Task: estimate the DFT-HSE06 result for SrCoO2 (Fmmm).
Answer: calculated electronic band gap 2.28 eV

Task: estimate the DFT-HSE06 result for K$_2$NaVO$_4$ (P2$_1$/m).
Answer: calculated electronic band gap 5.60 eV

Q: What does DFT-HSE06 give for Rb$_2$SnS$_2$ (Pm)?
A: The calculated electronic band gap is 2.29 eV.

Task: estimate the r²SCAN+rVV10 result for ThPI (P4/nmm).
Answer: calculated electronic band gap 1.22 eV

Task: estimate the DD-r²SCANH with spin-orbit coupling result for Ag$_3$MoO$_3$F$_3$ (R3).
Answer: calculated electronic band gap 4.03 eV

Task: estimate the DFT-r2SCAN result for Mg$_2$SnO$_4$ (Pbam).
Answer: calculated electronic band gap 3.74 eV

Task: estimate the DFT-HSE06 result for SrZnGaP$_2$ (R-3m).
Answer: calculated electronic band gap 1.00 eV

Task: estimate the HSE06+D3 result for CuBr-IV (P4/nmm).
Answer: calculated electronic band gap 2.44 eV
As measured, CuBr (F-43m) has a band gap of 3.0 eV.

Task: estimate the GW (G0W0 from r²SCAN) result for InAlSb$_2$ (P-4m2) (start: r²SCAN).
Answer: calculated electronic band gap 1.38 eV

Q: What does DFT-HSE06 give for TlVO$_2$F$_2$ (Pmc2$_1$)?
A: The calculated electronic band gap is 3.42 eV.

Q: What does DFT-r2SCAN give for Th$_2$Si(P$_2$O$_7$)$_3$ (P6$_3$/m)?
A: The calculated electronic band gap is 5.90 eV.

Q: What does G0W0 with spin-orbit coupling give for ZnBe$_2$I$_4$Br$_2$ (P-4n2)?
A: The calculated electronic band gap is 5.22 eV.

Task: estimate the DFT-r2SCAN result for Li$_4$Si$_2$H (Cmmm).
Answer: calculated electronic band gap 0.00 eV

Task: estimate the DFT-HSE06 result for LiGaBr$_4$ (I-4).
Answer: calculated electronic band gap 4.89 eV

Q: What does DFT-HSE06 give for MgCuSn$_3$P$_5$ (C2)?
A: The calculated electronic band gap is 1.04 eV.

Q: What does an optimally tuned hybrid with spin-orbit coupling give for LaCd$_2$SbO$_6$ (P4$_2$/n)?
A: The calculated electronic band gap is 3.45 eV.

Task: estimate the DFT-PBEsol result for Li$_2$AuGe (F-43m).
Answer: calculated electronic band gap 0.00 eV

Task: estimate the G0W0 with spin-orbit coupling result for RbKF$_6$ (I422).
Answer: calculated electronic band gap 6.85 eV

Task: estimate the DFT-HSE06 result for KMn$_2$AsSe (I4mm).
Answer: calculated electronic band gap 1.72 eV

Q: What does DFT-HSE06 give for Cs$_2$AgI$_5$ (Pmm2)?
A: The calculated electronic band gap is 1.50 eV.

Q: What does HSE06+D3 give for CuScTe$_2$ (C2/m)?
A: The calculated electronic band gap is 0.56 eV.

Task: estimate the DFT-HSE06 result for BaMgAs$_2$O$_7$ (P-1).
Answer: calculated electronic band gap 5.61 eV

Q: What does DFT-HSE06 give for TlAgSe (P4/nmm)?
A: The calculated electronic band gap is 0.83 eV.

Task: estimate the DFT-HSE06 result for YAgO$_2$ (P6$_3$/mmc).
Answer: calculated electronic band gap 3.85 eV

Task: estimate the r²SCAN+rVV10 result for CsCaSb (P6$_3$/mmc).
Answer: calculated electronic band gap 0.81 eV

Task: estimate the DFT-HSE06 result for SiClF$_2$ (P2$_1$/c).
Answer: calculated electronic band gap 2.90 eV

Task: estimate the DFT-HSE06 result for skutterudite IrAs$_3$.
Answer: calculated electronic band gap 0.76 eV

Q: What does DFT-r2SCAN give for Dy$_2$CoAs$_2$ (P6$_3$/mmc) (no spin) (remark: 4f levels left out)?
A: The calculated electronic band gap is 0.00 eV.

Task: estimate the DD-RSH-CAM with spin-orbit coupling result for Cs$_3$SbTe$_3$ (R3m).
Answer: calculated electronic band gap 2.36 eV

Q: What does r²SCAN+rVV10 give for KBH$_4$ (F-43m)?
A: The calculated electronic band gap is 6.61 eV.

Task: estimate the r²SCAN+rVV10 result for NaAs3O4Cl2 (P1).
Answer: calculated electronic band gap 2.97 eV

Q: What does DFT-HSE06 give for β-In$_2$Se$_3$ (R-3m)?
A: The calculated electronic band gap is 0.59 eV.
Measurements on In2Se3 (R-3m) find a band gap of 1.42 eV (β, single crystal, extrapolated to 0 K, assuming intrinsic conduction, electrical conductivity).